Computed values

When the v_{Ga}–Se_{As} center in ZB GaAs (in its lowest form at each charge) is calculated with DFT-HSE06, the Ω_rel for q = -2 with EF at the valence-band maximum is -12.9 Å3, the ΔV_rel (q = -2, EF = EC) is -50.4 Å3, the rate of change of the formation energy with equibiaxial tensile strain in (001), charge -2, Fermi level at the top of the valence band is 67 meV/%, the strain derivative of the defect formation energy for uniaxial stress along [110] (tensile strain positive), charge state -2, EF at the VBM, minimum over defect orientations is 30 meV/% and the max. dE_f/dε over orientations (uniaxial stress ∥ [110], tensile ε > 0, q = -2, EF = E_VBM) is 35 meV/%.
We ran TASK on r²SCAN+rVV10 geometries on a shorted capacitor of polar (Pca21) Hf0.5Zr0.5O2 (111) between Rh(111) electrodes (6 cation planes thick, ordered alloy, fcc Rh strained to fit the film, abrupt single-domain model, polarization counted from cubic fluorite, with 1/2 O added and 1/2 H added for each outermost cation at its top interface, at the bottom electrode) (remark: the same calculation in r2SCAN+rVV10 missed its lab check; includes any change in the interface's bonding) and found that its ΔφBn on switching P from pointing toward the electrode to pointing away from it is -0.06 eV.
We ran r²SCAN+rVV10 on MeOH adsorbed on 4H-SiC(000-1), with one H on each top C atom (coverage 1.02 per nm², intact) and found that its surface deformation energy is 0.01 eV, its energy cost of distorting the adsorbate from its free geometry to its adsorbed geometry is 0.00 eV, its adsorbate-surface interaction energy relative to the deformed fragments is -0.26 eV, its nonlocal dispersion contribution to the adsorption energy is -0.14 eV, its ΔZPVE upon adsorption is 0.03 eV and its ω_max of the adsorbate (harmonic) is 3769 1/cm.
When Ir(CH2CHCH2)3* + O* → Ir(CH2CHCH2)2(CH2CHCH)* + OH* on Ir(100) is calculated with harmonic transition-state theory on r²SCAN+rVV10//rev-vdW-DF2 (remark: the same calculation in rev-vdW-DF2 missed its lab check on barriers; a lower path, on which other bonds change too, may exist), the log10 of the forward rate constant in s⁻¹ at 200 °C, per site at unit coverages is 11.1, the log10 of the forward rate constant in s⁻¹ at 300 °C, per site at unit coverages is 11.4, the log10 of the forward rate constant in s⁻¹ at 400 °C, per site at unit coverages is 11.7 and the 300 °C reverse rate constant per site at unit coverages, log10(k/s⁻¹) is -24.4.